Calculated properties

PBEsol on HSE06 geometries predicts that the point defect Tc(i) in silicon (Si) (charge 0, spin 1/2, about D2d symmetry, nucleus: Tc with 10 Si at 2.43 to 2.74 Å, part of the defect and with the most spin) (remark: not a gapped ground state in this method; sensitive to the k-mesh) has a Voronoi spin population of the atom of 0.265 electrons. r2SCAN gives an O atom (bonded to 1 In and 2 Zn; 4.00 Å from the defect) at interstitial H (charge +1; as a hydroxyl; nearest metals Ga at 2.5 Å, In at 2.6 Å, Zn at 2.7 Å, Ga at 2.9 Å and Ga at 3.3 Å) in a-In–Ga–Zn–O with cation ratio In:Ga:Zn = 1:3:2 (remark: such values missed their lab check; a learned potential made the glass) an electric quadrupole coupling constant C_Q of the O-17 nucleus of 4.46 MHz and an electric field gradient asymmetry parameter of 0.27.